We ran SCAN on tetragonal Ga3B2P2Sb3 (I-4m2) and found that its D(E) averaged from about 0.2 eV below to about 0.2 eV above EF is 0.069 states/eV per atom.